DFT results

1. DyFeC2 (Amm2, no. 38): DFT (r2SCAN) elastic constant (C11) 207 GPa, elastic constant (C12) 48.7 GPa, elastic constant (C13) 79.6 GPa, elastic constant (C22) 399 GPa, elastic constant (C23) 137 GPa, elastic constant (C33) 327 GPa
2. MgV4O4(PO4)4 (P-1, no. 2): r²SCAN+U elastic constant (C24) -23.8 GPa, elastic constant (C25) 8.4 GPa, elastic constant (C26) -8.9 GPa, elastic constant (C34) -12.7 GPa, elastic constant (C35) 21.8 GPa, elastic constant (C36) -11.6 GPa